the gas-phase dissociative electron attachment e⁻ + SF2 → SF⁻ + F
functional: PBE0-D3(BJ)//ωB97X-D3(BJ)
remark: not checked against measurements
thermochemical threshold at 0 K: 1.61 eV

low-density a-InGaZnO4 model with ρ = 5.53 g·cm⁻³, Ga atom (bonded to 4 O; 3.42 Å from the defect) at interstitial H (charge +1; as a hydroxyl; nearest metals Zn at 2.3 Å, Zn at 2.4 Å, In at 2.5 Å, Ga at 2.7 Å and Ga at 3.4 Å)
functional: DFT (r2SCAN)
remark: such values missed their lab check; a learned potential made the glass
⁷¹Ga QCC (C_Q): -8.3 MHz
quadrupolar asymmetry parameter η_Q: 0.59

gaseous In(Me-amd), Me-amd: N,N'-dimethylacetamidinato
functional: PBE0-D3(BJ)
shortest In–N bond distance between the central atom and a ligand: 2.311 Å
largest In-N separation between central In and a ligand N: 2.317 Å
IAO atomic charge at the In centre: 0.39 e
atoms-in-molecules (AIM) charge of the central In atom: 0.65 e

CH3C(N)NC* fragmentation step giving CH3CN* + CN* on a CoAl(110) slab with an Al/Co mixed termination
functional: harmonic transition-state theory on r2SCAN+rVV10//rev-vdW-DF2
remark: the same calculation in rev-vdW-DF2 missed its lab check on barriers; the slab's lower magnetic state isn't used
log10 of the site-normalized backward rate constant in s⁻¹ at unit coverages, 300 °C: -0.1